| compound | space group | case | theory | ratio of the best axis's peak power factor with electrons at 300 K by AMSET to the worst axis's at that doping | peak figure of merit with electrons at 300 K for an assumed lattice | electrons' deformation potential [eV] | electronic permittivity, as AMSET was given it |
|---|---|---|---|---|---|---|---|
| monoclinic Zn2CdSe3 | Cc | temperature: 300, carriers: electrons, doping: 19 | r²SCAN | 1.0 | 0.14 | 5.5 | 6.5 |